First-principles data

Calculations on bulk polar (Pca21) HfO2 (stress-free) with RPBE on r2SCAN+rVV10 geometries (remark: not checked against measurements) yield a calculated bandgap energy of 4.5 eV. Calculations on the electron-induced dipolar dissociation of gaseous NH₂Cl into H⁻ and NHCl⁺ with PBE0-D3(BJ)//ωB97X-D3(BJ) (remark: not checked against measurements; a ground state's spin is unsure) yield a reaction threshold energy from thermochemistry at 0 K of 13.53 eV.